Simulation summary

* WAs$_{2}$ (tungsten arsenide) (#12), under biaxial strain of +2.4% in the (001) plane, other dimensions fixed: hybrid DFT (HSE06) calculated E$_{g}$ 0.00 eV
* ScIn$_{2}$YN$_{4}$ (scandium indium yttrium nitride) (#25): DFT (PBEsol) average volume per atom 15.7 Å3/atom